Calculated properties

At the DFT-r2SCAN level, the (010) surface of BaIr2Sn2 in Fddd (5.8 Å film) shows a mean distance to the nearest neighbour of 2.786 Å, a distance between the film's outermost nuclei of 4.001 Å and a shortest distance between two atoms of 2.599 Å.